Computed values

| Formula | Symmetry | Case | Method | Remark | Result | measured |
|---|---|---|---|---|---|---|
| orthorhombic VTc$_2$MnO$_8$ | Cmcm | - | PBE+U | - | lattice constant a 5.829 Å; lattice constant b 13.69 Å; lattice constant c 6.570 Å | - |
| hexagonal GaC$_6$ | P6/mmm | - | optB88-vdW | - | density of states within about 0.2 eV of the Fermi level 0.275 states/eV per atom | - |
| hexagonal VNbS$_4$ | P$\bar{6}$m2 | - | DFT (LDA) | - | volume 17 Å³/atom | - |
| monoclinic Sn$_5$SbAs$_6$ | Cm | -1% biaxial strain parallel to (100) | vdW-DF-cx | - | density of states within about 0.4 eV of the Fermi level 0.398 states/eV per atom | - |
| hexagonal Al$_2$Ca | P6/mmm | initial structure: P$\bar{3}$m1 | DFT (LDA) | doubtful: it includes the strain energy of another functional's geometry | formation energy -0.3 eV/atom | Al2Ca (Fd-3m): formation enthalpy -100 kJ/mol |
| trigonal ScBN$_2$ | P3m1 | - | DFT-PBE | doubtful | lowest optical phonon at the zone centre (negative if imaginary) 31.32 cm⁻¹ | - |
| cubic Ru$_2$AsSi | Fm$\bar{3}$m | - | DFT-PBE | doubtful | density of states within about 0.2 eV of the Fermi level 0.592 states/eV per atom; mean Fermi velocity 4.848 10⁵ m/s | - |
| rhombohedral TiZrHf$_2$N$_4$ | R3m | +0.5% strain applied along the [11$\bar{2}$0] axis | SevenNet-0 (machine-learned potential) | - | energy relative to the unstrained cell 0.195 meV/atom; uniaxial stress, positive in tension 1.131 GPa | - |
| trigonal LaScO$_3$ (lanthanum scandate) | P3m1 | - | SevenNet-l3i5 (machine-learned potential) | without LO-TO splitting | highest zone-center phonon 559 cm-1 | - |
| tetragonal GaCr$_2$ | I4/mmm | with the lattice vectors of Cr$_2$Al | DFT-PBEsol | - | lowest optical phonon at the zone centre (negative if imaginary) 208.9 cm⁻¹ | - |
| trigonal Pb$_3$SSe$_2$ | P$\bar{3}$m1 | - | PET-MAD-S 1.6 (machine-learned potential) | - | shear modulus (Hill average) 23.85 GPa; Young's modulus (Hill average) 61.80 GPa; elastic constant C11 81.08 GPa; elastic constant C12 29.15 GPa; elastic constant C13 41.01 GPa; elastic constant C33 68.25 GPa | - |
| monoclinic ZnCaCd$_2$Mg$_2$S$_6$ | Cm | - | DFT-PBEsol | doubtful | hole mass (harmonic mean over directions) 0.690 m_e | - |